Calculated properties

amorphous InGaZnO4 (cooled at 270 K/ps), metal atom (of those within 4 Å) whose 1s level changes most at an O vacancy (charge +2) | HSE06 on r2SCAN geometries (remark: such values missed their lab check, which had only other elements; a learned potential made the glass; some sites aren't minima in HSE06; some sites include a lasting rearrangement of the glass) | 13-site mean of the magnitude of C_Q = eQV_zz/h for In-115 where the atom in question is In: 308 MHz | ¹¹⁵In nuclear quadrupole coupling constant C_Q (absolute value, minimum over 13 indium sites): 137 MHz | ¹¹⁵In quadrupole coupling e²qQ/h (C_Q), largest magnitude among 13 sites occupied by In: 535 MHz | variability (1 SD) in the magnitude of the ¹¹⁵In QCC (C_Q) across 13 In-occupied sites: 111 MHz | site-averaged magnitude of C_Q for ¹¹⁵In coordinated to 4 O (4 sites): 400 MHz | site-averaged magnitude of C_Q for ¹¹⁵In coordinated to 5 O (7 sites): 287 MHz